Computed values

| crystal | space group | case | method | remark | result | observed |
|---|---|---|---|---|---|---|
| a single Al adatom on Al(111) with Zn in a quarter of its top layer | - | - | transition-state theory on RPBE with r2SCAN+rVV10's prefactor | not checked against measurements; a lower route may have been missed; the added element's arrangement is assumed | rate per path of hopping in the easiest direction (25 °C) 6.4e+09 s⁻¹; rate per path of hopping in the easiest direction (100 °C) 2.3e+10 s⁻¹; rate per path of hopping in the easiest direction (250 °C) 9.9e+10 s⁻¹ | - |
| diamond cubic silicon | - | manganese interstitial defect (Mn_i), charge 0, spin 3/2, about C3v symmetry, nucleus: Si with 4 Si at 2.34 to 2.42 Å and 1 Mn at 2.43 Å, 2.43 Å from the atom with the most spin, mean of 3 alike | DD-PBE0 on HSE06 geometries | the isotropic part lacks core polarization | isotropic ²⁹Si hyperfine coupling a 17.0 MHz; axial ²⁹Si hyperfine coupling b (A∥ = a + 2b) 1.80 MHz | - |
| surface obtained by adsorbing 12.0 HBr per nm² on bare a-InGaZnO4 | - | periodic surface cell, 1.16 nm² in area | r2SCAN+rVV10 | a rebuilt layer, which a real surface needn't reach; one patch of a glass that a learned potential made | mean Bader charge (added H bonded to 1 O) 0.62 e; mean H-O bond length (added H bonded to 1 O) 0.985 Å | - |
| bcc-Mo(110)/H/bcc-Mo(110) with an interfacial H areal density of 3.6 nm⁻² | - | from bottom to top, no twist between close-packed directions | DFT (r2SCAN) | this method missed its lab check; an idealized interface | work of separation (at the weakest cut) 5.29 J/m² | - |
| an isolated pair of neutral F and I atoms | - | lowest electronic state found, head-on collision, by centre-of-mass energy | scalar-relativistic PBE0 | not checked against measurements | distance of closest approach (at 1 eV) 1.513 Å; distance of closest approach (at 3 eV) 1.454 Å; distance of closest approach (at 10 eV) 1.329 Å; distance of closest approach (at 30 eV) 1.163 Å; distance of closest approach (at 100 eV) 0.944 Å; distance of closest approach (at 300 eV) 0.716 Å | - |
| wurtzite zinc oxide | P6_3mc | sodium–hydrogen defect pair (Na_Zn–H_i), charge 0, Cs symmetry, local vibrational mode: the 4th highest of 4, mostly of atoms other than the defect's H, in a phonon gap | DFT (r2SCAN) | - | share of the mode's kinetic energy (on an O 0.97 Å from the defect's H) 0.63; share of the mode's kinetic energy (on a nearby Na) 0.18; share of the mode's kinetic energy (on the defect's H) 0.04 | - |
| fluorinated rutile SnO2(110), with 9.3 F per nm² | - | reaction SnH* + 3 F* → Sn vacancy + SnHF3(g) at a top Sn atom (originally bonded to 5 O and 1 F), 1.29 nm² cell | ωB97M-V//r2SCAN+rVV10 | not checked against measurements; a state may be metastable; sensitive to the slab's thickness | desorption energy of the etch product 5.65 eV | - |
| α-quartz SiO2 | P3221 | B on Si's site next to interstitial H, charge -1, spin 1/2, about C1 symmetry, nucleus: O with 1 B at 1.47 Å and 1 Si at 1.58 Å, 2.21 Å from the atom with the most spin | r2SCAN on HSE06 geometries | this charge is never the stable one | quadrupole coupling eQVzz/h of ¹⁷O -5.92 MHz; net spin on the atom (in its Voronoi cell) 0.042 electrons | - |
| Ti5Si3 | P63/mcm | (10-11) surface, outer planes as cut: Si/Ti/TiSi/Ti at depths of 0.0/0.1/0.4/0.8 Å | RPBE//rev-vdW-DF2 | not checked against measurements | work function 3.61 eV | Ti5Si3 (P63/mcm): work function 3.71 eV |
| single gas-phase pair of neutral N and Nb atoms | - | best candidate found for the electronic ground state | scalar-relativistic r2SCAN | - | highest occupied orbital energy (0.45 Å apart) -3.82 eV; highest occupied orbital energy (0.5 Å apart) -3.59 eV; highest occupied orbital energy (0.6 Å apart) -3.41 eV; highest occupied orbital energy (0.7 Å apart) -2.43 eV; highest occupied orbital energy (0.8 Å apart) -2.95 eV; highest occupied orbital energy (0.9 Å apart) -2.29 eV | - |
| isolated system of two neutral osmium atoms | - | lowest electronic state found, head-on collision, vs. center-of-mass energy | scalar-relativistic r2SCAN | not checked against measurements | distance of closest approach (at 300 eV) 0.994 Å; distance of closest approach (at 1000 eV) 0.768 Å; distance of closest approach (at 3000 eV) 0.583 Å | - |
| polar o-HfO2 co-doped on the cation sublattice with Y (3.12%) and Ta (3.12%) | - | at zero stress, one Hf30YTaO64 SQS realization, spatially uniform switching, roles of polar and spacer layers exchanged | r2SCAN+rVV10 | this method missed its lab check; another path to the same state is lower; real films switch at far lower fields | intrinsic coercive field from the path's steepest slope (forward) 15.9 MV/cm; intrinsic coercive field from the path's steepest slope (backward) 16.3 MV/cm | - |
| Nb (single atom) / free-standing 1L h-BN with divacancy | - | at the top of the penetration barrier | r2SCAN+rVV10 | - | deformation energy of the sheet 2.10 eV | - |
| the aqueous reaction H3PO4 + Ti(OH)3(OSi(OH)3) → Ti(OH)3(OP(O)(OH)2) + Si(OH)4 | - | undissociated molecules at 1 mol/L in pure water, no explicit solvent | ωB97M-V/SMD//B3LYP-D4 | checked against only a few measurements | Gibbs energy of reaction at 25 °C -8.2 kJ/mol; electronic energy of reaction -7.0 kJ/mol | - |
| LuPdSn | P-62m | r2SCAN structure | r2SCAN + SOC + Boltzmann transport with a constant mean free path | the same calculation in r2SCAN missed its lab check; so anisotropic that a polycrystal's value can lie far from the mean | apparent carrier density from the size of the mean Hall coefficient at 295 K 0.720 ×10²² cm⁻³; Hall mobility at 295 K per nm of mean free path 3.88 cm²/(V s) | - |
| reaction Ru(C6H6)(chd)(g) + 1/2 Si2H6(g) → RuSi(s) + 2 C6H6(g) + 5/2 H2(g) | - | chd: 1,3-cyclohexadiene | RPBE//rev-vdW-DF2 | this method missed its lab check, putting depositions too far uphill | electronic reaction energy -2.60 eV; reaction free energy with each gas at 1 bar (200 °C) -4.63 eV; reaction free energy with each gas at 1 bar (300 °C) -5.00 eV; reaction free energy with each gas at 1 bar (400 °C) -5.36 eV | - |
| gas-phase dissociative electron attachment e⁻ + Nb(O)Me2 → Nb(O)Me⁻ + CH3 | - | - | PBE0-D3(BJ)//ωB97X-D3(BJ) | not checked against measurements; a ground state's spin is unsure | thermochemical threshold energy at 0 K 1.92 eV | - |
| clean (0001) facet of Ru | - | reaction [C4H9S]* + HfCp(OMe)3 → OMe* + [C4H9S]Hf(C5H5)(OMe)2 (HfCp(OMe)3 = (cyclopentadienyl)trimethoxohafnium) at a full inhibitor layer of butanethiol (bound by BuSH → C4H9S* + ½ H2; 5.7 per nm²), 1.57 nm² of surface per supercell | r2SCAN+rVV10 | not checked against measurements; from a constrained structure, not a true saddle | transition-state energy (relative to the separated reactants) 5.74 eV; activation barrier (from the adsorbed state) 6.29 eV | - |
| Sb adatom on a free-standing 1H-MoSe2 monolayer with two neighbouring V_Se2 column vacancies, top and bottom Se missing in each | - | - | r2SCAN+rVV10 | this method missed its lab check | binding energy (at its deepest site, against the free atom, positive if bound) 3.40 eV; energy relative to the free atom (at the transition state for passing through) -2.03 eV; energy relative to bulk Sb (at its deepest site) -0.60 eV; energy relative to bulk Sb (at the transition state for passing through) 0.76 eV; energy relative to an adatom on the pristine sheet (at its deepest site) -3.11 eV; energy relative to an adatom on the pristine sheet (at the transition state for passing through) -1.75 eV | - |
| Cl(ads) on bare GaAs(110), atomic adsorption | - | 0.74/nm² coverage | r2SCAN+rVV10 | - | deformation energy of the surface 1.00 eV; interaction energy of the deformed adsorbate and surface -3.72 eV; nonlocal dispersion term of the adsorption energy -0.11 eV; zero-point energy change on adsorption 0.03 eV; highest harmonic wavenumber of the adsorbate 368 cm-1 | - |
| the aqueous cleavage of the Sn-O bond of Sn(OH)3-OIn(OH)2(H2O) (a cluster model of an oxide of In, Ga, Zn or Sn, such as IGZO or ITO) by HF | - | 3 further explicit waters, etchant at 1 mol/L, a path on which the metal first binds the new group | ωB97M-V/SMD//B3LYP-D4 | this method missed its lab check; includes the metal's uptake of water; the metal may hold too few waters; forms with a further bridge, which can be much lower, were left out | electronic energy of the reactant complex relative to the separated reactants -163.8 kJ/mol; electronic energy of the first transition state relative to the separated reactants (Sn-F forms) -145.3 kJ/mol; electronic energy of the intermediate relative to the separated reactants (with the bond whole and a new group other than water on the metal) -201.3 kJ/mol; electronic energy of the second transition state relative to the separated reactants (Sn-O breaks) -150.7 kJ/mol; electronic energy of the product complex relative to the separated reactants -153.4 kJ/mol | - |
| Cu replacing Al at the coincidence heterointerface of Al3Sc(111) and the N-terminated (111) face of TiN | - | 0.87 nm² of interface per solute atom, surface cell ratio 1:4, relative rotation 0°, residual TiN strain -3.4% / -3.4% | DFT (r2SCAN) | not checked against measurements; an idealized interface, with no sites tried inside the TiN | segregation energy from a substitutional site in bulk Al3Sc (negative if bound) (most stable site) 0.08 eV | - |
| one Mg atom on free-standing monolayer 1H-NbS2 with one S vacancy in the upper face | - | where it lands from above, in a periodic sheet of 47 atoms | rev-vdW-DF2 | - | work function (on the atom's side) 5.56 eV | - |
| splitting of chemisorbed Al(C2H5)2F into adsorbed Al(C2H5)2 and a fluorine adatom on Al-terminated RuAl(100) | - | - | harmonic transition-state theory on rev-vdW-DF2 | this method missed its lab check on barriers | log10 of the forward rate constant in s⁻¹ (200 °C) 3.0; log10 of the forward rate constant in s⁻¹ (300 °C) 4.9; log10 of the forward rate constant in s⁻¹ (400 °C) 6.2; log10 of the backward rate constant in s⁻¹ (300 °C, per site at unit coverages) 10.8; log10 of the reaction probability per collision from the gas (300 °C) 0.0 | - |
| amorphous Si3N4 with 4.3 NH2 and 4.3 NH per 100 Å² of surface | - | reaction N-H* + SiH(NMe2)3 → N-Si(NMe2)3* + H2 (SiH(NMe2)3 = tris(dimethylamino)silane), 1.16 nm² of surface per supercell | ωB97M-V//r2SCAN+rVV10 | r2SCAN+rVV10 missed its lab check on barriers; its edge-sharing tetrahedra may be unusually reactive; one patch of a glass that a learned potential made; the slab has a lower form | transition-state energy (relative to the separated reactants) 1.08 eV | - |
| single gas-phase pair of neutral Sn and Os atoms | - | zero of energy at infinitely separated atoms, lowest electronic state obtained | scalar-relativistic CCSD(T) | not checked against measurements; lacks spin-orbit coupling, which matters here | interaction energy (1.8 Å apart) 6.913 eV; interaction energy (2 Å apart) 0.241 eV; interaction energy (2.2 Å apart) -2.259 eV | - |
| monoclinic zirconia | P2_1/c | nitrogen replacing oxygen (N_O), charge 0, spin 1/2, on the O site with 3 Zr at a mean 2.09 Å, about C1 symmetry, nucleus: O with 3 Zr at 2.05 to 2.16 Å, 2.83 Å from the atom with the most spin | r2SCAN on HSE06 geometries | this charge is never the stable one; in a test radical the isotropic part was over 25% off the all-electron value | isotropic ¹⁷O hyperfine coupling a -10.1 MHz; axial ¹⁷O hyperfine coupling b (A∥ = a + 2b) -5.78 MHz | - |
| beta-gallium oxide | C2/m | migration of the nitrogen interstitial, path: the lowest for long-range travel along one line, charge +3 | DFT (r2SCAN) | not checked against measurements | migration barrier 0.62 eV | - |
| the reaction Si2H6* → 2 SiH3* on Si-terminated CoSi2(111) precovered with 1.8 PF3 per nm² | - | 1.12 nm² cell | harmonic transition-state theory on r2SCAN+rVV10//rev-vdW-DF2 | the same calculation in rev-vdW-DF2 missed its lab check on clean surfaces' barriers | log10 of the forward rate constant in s⁻¹ (200 °C) 2.6; log10 of the forward rate constant in s⁻¹ (300 °C) 4.1; log10 of the forward rate constant in s⁻¹ (400 °C) 5.1; log10 of the backward rate constant in s⁻¹ (300 °C, per site at unit coverages) -9.7; log10 of the reaction probability per collision from the gas (300 °C, if the layer doesn't block it) -7.7 | - |
| non-polar orthorhombic (Pbcn) HfO2 with Zr on 25% of the cation sites, with the dopants filling adjacent cation planes in turn, normal to the polar phase's b axis | - | stress-free, Hf24Zr8O64 cell | r2SCAN+rVV10 | not checked against measurements | energy relative to the polar Pca21 phase 77.1 meV per formula unit | - |
| one Ru atom on a free-standing 1H-WSe2 sheet with an isolated W vacancy | - | - | RPBE on r2SCAN+rVV10 geometries | the same calculation in r2SCAN+rVV10 missed its lab check; the saddle is unconfirmed | energy relative to the free atom (at the transition state for passing through) -3.74 eV; energy relative to an adatom on the pristine sheet (at the transition state for passing through) -2.13 eV | - |
| homogeneous gas reaction SiBr4 + SiCl2 → SiBr3SiBrCl2 (bond insertion) | - | - | transition-state theory with Eckart tunneling on PW6B95-D3(BJ)//ωB97X-D3(BJ) | the same calculation in ωB97M-V missed its lab check on rates; may be far slower at low pressure | log10 of the rate constant in cm³ molecule⁻¹ s⁻¹ (100 °C, high-pressure limit) -19.2; log10 of the rate constant in cm³ molecule⁻¹ s⁻¹ (200 °C, high-pressure limit) -18.3; log10 of the rate constant in cm³ molecule⁻¹ s⁻¹ (300 °C, high-pressure limit) -17.7; log10 of the rate constant in cm³ molecule⁻¹ s⁻¹ (400 °C, high-pressure limit) -17.2 | - |